According to TASK, a neutral Sr-on-K antisite (Sr_K) in NiSrK2N6O12 (space group Fm-3) (44 atoms per supercell) has a total magnetic moment per cell of 5 Bohr magnetons and a maximum local spin moment of 1.487 Bohr magnetons.
According to HSE06, NaSeAsS (space group Cc) has a calculated maximum bandgap in the neighbourhood of the Fermi energy of 1.680 eV and a calculated energy gap between occupied and unoccupied states of 1.680 eV.
According to HSE06, the (100) surface of La5PAs4 (space group Immm) (4.3 Å film) (remark: doubtful: it includes the strain energy of another functional's geometry) has a specific surface energy of 1.0 J/m².
At the r2SCAN+rVV10 level, the VTiC (100) surface (space group I-4m2) (d_slab = 6.2 Å) shows an average DOS within approximately ±0.2 eV of the Fermi level of 0.687 states/eV per atom.
At the r²SCAN level, the BiTi2Zr2Sb (100) surface (space group I4mm) (d_slab = 4.0 Å) shows an average nearest-neighbor distance of 2.818 Å, a film thickness (nucleus to nucleus) of 4.123 Å and a minimum nearest-neighbour distance of 2.732 Å.
At the r2SCAN+D3(BJ) level, a nanosheet of TaHf2Se6 (space group R-3) (3 layers thick) shows an average DOS within approximately ±0.2 eV of the Fermi level of 0.408 states/eV per atom.
According to HSEsol, the (001) surface of Ni8Ga2Sb (space group C2/m) (16.4 Å film) has a work function of 4.5 eV.
At the r²SCAN level, the Al4CoTi (010) surface (space group Amm2) (d_slab = 9.8 Å) shows an average nearest-neighbor distance of 2.515 Å, a film thickness (nucleus to nucleus) of 8.087 Å and a minimum nearest-neighbour distance of 2.343 Å.
According to PET-OMat-S (machine-learned potential), the (100) surface of Zr3Nb2N5 (space group C2/m) (13.8 Å film) has a specific surface energy of 2.1 J/m².
According to HSE06, a (311)-oriented slab of Al3Yb (thickness ≈ 8 Å, In substituted for the outermost Al) has a calculated Eg of 0.0 eV.
According to HSE06, ZrAgScS4 (space group Imma) has a ΔEf of -1.6 eV per atom.
At the r²SCAN level, a nanosheet of ZrTeHI (space group R3m) (thickness 1 layer) (remark: doubtful: it includes the strain energy of another functional's geometry) shows a ΔEf of -1.0 eV per atom.